DFT results

Mg3RhZn8 in Cm, No. 8, neutral Zn-site vacancy (site 2 of 4), 36-atom cell, from the pure elements
functional: PET-MAD-S 1.6 (machine-learned potential)
E_f: 0.78 eV

Mg3Ag2Al7 in R-3m, No. 166, neutral Mg-site vacancy (20-fold site), 48-atom cell, from the pure elements
functional: PET-OMat-S (machine-learned potential)
E_f: 0.84 eV

K2SrTa2O7 in I4/mmm, No. 139, neutral O-site vacancy (site 1 of 3), 24-atom cell, from the pure elements
functional: r²SCAN
E_f: 6.41 eV

Cd3Hg3S2Te4 in Pm, No. 6, neutral Cd-site vacancy (next to 4 Te), 24-atom cell, from the pure elements
functional: r²SCAN
remark: doubtful
E_f: 2.28 eV

Fe7Co in R-3m, neutral Fe vacancy (site 3 of 4), 32-atom cell, Co-rich
functional: r²SCAN
E_f: 1.78 eV

ScNb2Si2 in P4/mbm, No. 127, neutral Si-site vacancy, 30-atom cell, from the pure elements
functional: r²SCAN+D3(BJ)+SOC
E_f: 4.00 eV

ordered Cd0.25Zn0.75S0.75Te0.25 in Cm, No. 8, neutral Zn-site vacancy (site 1 of 3), 32-atom cell, from the pure elements
functional: r²SCAN
remark: doubtful
E_f: 2.86 eV

Al2BAs3 in I-4m2, neutral Al vacancy, 30-atom cell, from the pure elements
functional: DFT-LDA
remark: doubtful: it includes the strain energy of another functional's geometry
E_f: 2.88 eV

TiMo5PtAl in Pmm2, No. 25, neutral Mo antisite on the Pt site, 32-atom cell, from the pure elements
functional: SOGGA
remark: doubtful: it includes the strain energy of another functional's geometry
E_f: 1.04 eV

TiTaNb2Co8 in P-4m2, No. 115, neutral Nb antisite on the Co site (site 2 of 2), 24-atom cell, from the pure elements
functional: r²SCAN+rVV10
remark: doubtful: it includes the strain energy of another functional's geometry
E_f: 0.62 eV

Ga3Al2N2P3 in Cm, No. 8, neutral Ga-site vacancy (site 1 of 3), 30-atom cell, from the pure elements
functional: SevenNet-l3i5+D3(BJ) (machine-learned potential)
E_f: 2.01 eV

W2TiSi2C5 in P3m1, No. 156, neutral Si-site vacancy (site 2 of 2), 40-atom cell, from the pure elements
functional: PET-OMat-S (machine-learned potential)
E_f: 3.76 eV

ordered Ta0.25Nb0.75N in Amm2, No. 38, neutral Ta antisite on the Nb site (site 2 of 3), 24-atom cell, from the pure elements
functional: TM
remark: doubtful: it includes the strain energy of another functional's geometry
E_f: 0.05 eV

Si11C in P-4m2, neutral Si vacancy (site 5 of 6), 48-atom cell, Si-rich
functional: GGA-PBEsol
E_f: 2.94 eV

ordered Cd0.375Zn0.625S0.25Te0.75 in Cm, No. 8, neutral interstitial O, 32-atom cell, from the pure elements
functional: r²SCAN+D3(BJ)
E_f: -0.64 eV

TiMo2Se6 in P3m1, No. 156, neutral Mo-site vacancy (site 1 of 2), 36-atom cell, from the pure elements
functional: SevenNet-l3i5 (machine-learned potential)
remark: doubtful: it includes the strain energy of another functional's geometry
E_f: 3.55 eV

Mg2YSnN in P4/mmm, No. 123, neutral Sn antisite on the Mg site, 30-atom cell, from the pure elements
functional: r²SCAN+SOC
E_f: 2.50 eV

Ge5Se6 in C2/m, No. 12, neutral Ge-site vacancy (site 1 of 3), 33-atom cell, Ge-rich
functional: SG4
remark: doubtful: it includes the strain energy of another functional's geometry
E_f: 1.13 eV

CsK2CdF5 in Immm, neutral F vacancy (next to 1 Cd), 36-atom cell, from the pure elements
functional: GGA-PBEsol
E_f: 5.19 eV

La2Ag4ZnGa3 in P-4m2, No. 115, neutral Zn antisite on the Ag site (site 2 of 3), 30-atom cell, from the pure elements
functional: r²SCAN
E_f: -0.33 eV

Sr3Pt7Zn2 in C2/m, neutral Pt-on-Zn antisite, 48-atom cell, from the pure elements
functional: PET-MAD-S 1.6 (machine-learned potential)
E_f: 0.67 eV

Sc3Rh4Ga in R-3m, neutral Ga-on-Sc antisite (14-fold site), 32-atom cell, from the pure elements
functional: r²SCAN
E_f: 0.69 eV

In4NAs3 in Amm2, No. 38, neutral In-site vacancy (next to 2 N), 32-atom cell, from the pure elements
functional: r²SCAN+D4
E_f: 2.83 eV

LuScTa2O8 in C2, No. 5, neutral Ta-site vacancy (site 1 of 2), 24-atom cell, from the pure elements
functional: GGA-PBEsol
E_f: 16.82 eV

B33 HfPt in Cmcm, No. 63, neutral Pt-site vacancy, 24-atom cell, Hf-rich
functional: mBEEF
remark: doubtful: it includes the strain energy of another functional's geometry
E_f: 1.36 eV

Ca2CuN2 in I4/mmm, No. 139, neutral Ca-site vacancy, 25-atom cell, from the pure elements
functional: GGA-PBEsol
E_f: 5.69 eV

ordered TiW0.5Mo0.5S4 in Imm2, No. 44, neutral interstitial H, 24-atom cell, from the pure elements
functional: rVV10
E_f: 0.04 eV

ordered In0.6Al0.4N in Imm2, No. 44, neutral In-site vacancy (site 2 of 2), 30-atom cell, from the pure elements
functional: r²SCAN
E_f: 6.20 eV

Hf3NbAl2C2 in P3m1, No. 156, neutral Hf-site vacancy (site 3 of 3), 32-atom cell, from the pure elements
functional: r²SCAN
E_f: 5.98 eV

SnAl2O4 in Ama2, No. 40, neutral Al-site vacancy, 42-atom cell, from the pure elements
functional: rMS-RPBEl
remark: doubtful: it includes the strain energy of another functional's geometry
E_f: 8.60 eV

Hf4ZnN2 in P21/m, No. 11, neutral Zn-site vacancy, 28-atom cell, from the pure elements
functional: r²SCAN
E_f: 1.60 eV

YPd3Al2 in P63/mmc, neutral Pd vacancy (4-fold site), 36-atom cell, from the pure elements
functional: HSE
remark: doubtful: it includes the strain energy of another functional's geometry
E_f: 2.42 eV